DFT results

* dissociation of adsorbed CNH2 into adsorbed CNH and an adsorbed H atom on Ni-terminated δ-Ni2Si(100) (axes b < a < c): optB88-vdW//rev-vdW-DF2 (remark: the same calculation in rev-vdW-DF2 missed its lab check) barrier height from the adsorbed reactant to the transition state 1.00 eV
* dissociation of SiI2N(C(CH3)(NCH(CH3)2))(CH(CH3)2)* into iPr-amd* and SiI2* on Si-terminated CoSi2(111), iPr-amd: N,N'-diisopropylacetamidinate: RPBE//rev-vdW-DF2 barrier height from the adsorbed reactant to the transition state 0.99 eV
* decomposition of adsorbed Rh(CH3)(PF3)2 to adsorbed Rh(PF3)2 and adsorbed CH3 on Al/Rh-terminated RhAl(110): RPBE//rev-vdW-DF2 barrier height from the adsorbed reactant to the transition state 0.15 eV
* reaction AlCpCl* → Al(Cp)* + Cl* on Al-terminated RuAl(100): optB88-vdW//rev-vdW-DF2 (remark: the same calculation in rev-vdW-DF2 missed its lab check; the top lies below the separated reactants or products) barrier height from the adsorbed reactant to the transition state 0.29 eV
* reaction AlCpCl* → AlCl* + (Cp)* on Al/Co-terminated CoAl(110): optB88-vdW//rev-vdW-DF2 (remark: the same calculation in rev-vdW-DF2 missed its lab check) barrier height from the adsorbed reactant to the transition state 0.38 eV
* dissociation of H from adsorbed BHOC(CH3)(CHC(CH3)(O)), leaving BOC(CH3)(CHC(CH3)(O))* with H* also adsorbed, at Ni(111): RPBE//rev-vdW-DF2 barrier height from the adsorbed reactant to the transition state 0.26 eV
* CH3N(CH3)CH2C(CH2)O(a) → CH3N(CH3)CHC(CH2)O(a) + H(a) on the Cu(111) facet: RPBE//rev-vdW-DF2 barrier height from the adsorbed reactant to the transition state 0.67 eV
* CH2CHCHC(a) → CHCHCHC(a) + H(a) on the Ir(211) facet: optB88-vdW//rev-vdW-DF2 (remark: the same calculation in rev-vdW-DF2 missed its lab check) barrier height from the adsorbed reactant to the transition state 0.51 eV
* CHCH(C)O(a) → CHCHO(a) + C(a) on the molybdenum (111) surface: rev-vdW-DF2 (remark: this method missed its lab check) barrier height from the adsorbed reactant to the transition state 0.96 eV
* the reaction NiI* → Ni* + I* on Ni/Si-terminated NiSi(111): r2SCAN+rVV10//rev-vdW-DF2 (remark: the same calculation in rev-vdW-DF2 missed its lab check) barrier height from the adsorbed reactant to the transition state 0.49 eV
* decomposition of CHNH* to CNH* and H* on the Sc/Si-terminated (010) surface of ScSi indexed with c < a < b: RPBE//rev-vdW-DF2 barrier height from the adsorbed reactant to the transition state 0.90 eV
* dissociation of adsorbed CH2NH2 into CH2NH* and H* on Al-terminated Al3Ta(110): r2SCAN+rVV10//rev-vdW-DF2 (remark: the same calculation in rev-vdW-DF2 missed its lab check) barrier height from the adsorbed reactant to the transition state 1.23 eV
* breakdown of CH2CO already adsorbed on ruthenium (10-11) into CH2* and CO*: rev-vdW-DF2 (remark: this method missed its lab check; the saddle is mainly another motion than the bond's breaking) barrier height from the adsorbed reactant to the transition state 0.89 eV, ETS relative to the gas-phase reactant -1.69 eV
* decomposition of adsorbed Ti(C6H6)(NH3) to adsorbed Ti(C6H6) and adsorbed NH3 on N/Ti-terminated TiN(100): optB88-vdW//rev-vdW-DF2 (remark: the same calculation in rev-vdW-DF2 missed its lab check; the saddle has no imaginary mode on a rigid slab) barrier height from the adsorbed reactant to the transition state 0.22 eV
* dissociation of adsorbed CH3CCHCCH3 into adsorbed CH3CCHCCH2 and H on the Al/Sc-terminated Al3Sc(111) surface: r2SCAN+rVV10//rev-vdW-DF2 (remark: the same calculation in rev-vdW-DF2 missed its lab check) barrier height from the adsorbed reactant to the transition state 1.02 eV
* the reaction SiCl3* → SiCl2* + Cl* on Co(0001): optB88-vdW//rev-vdW-DF2 (remark: the same calculation in rev-vdW-DF2 missed its lab check) barrier height from the adsorbed reactant to the transition state 0.09 eV